Simulation summary

We ran r2SCAN on the (110) face of Li3Ag2 [P4/mmm, no. 123] (6.7 Å thick film) and found that its E_vac − EF is 3.5 eV.
We ran r2SCAN on the (101) face of VSb2 [I4/mcm, no. 140] (4.2 Å thick film) and found that its E_vac − EF is 4.2 eV.
When a sheet of TaAsCl [R3m] (3 layers) is calculated with r2SCAN (remark: doubtful), the E_vac − EF is 5.1 eV.
We ran PBE on the (001) face of cuprostibite (Cu2Sb) (18.4 Å thick film) and found that its E_vac − EF is 4.4 eV.
We ran LDA on the (11-20) face of AlCu [R-3m, no. 166] (9.6 Å thick film) and found that its E_vac − EF is 4.5 eV.
When the (010) face of HfTiNbN3 [Imm2, no. 44] (8.7 Å thick film) is calculated with PBEsol, the E_vac − EF is 2.8 eV.
When the (010) face of LiAgCo2O4 [C2/m, no. 12] (7.1 Å thick film) is calculated with PBE, the E_vac − EF is 4.2 eV.
We ran PBE+D3(BJ) on a sheet of VAsBr [P3m1] (2 layers) (remark: doubtful) and found that its E_vac − EF is 3.8 eV.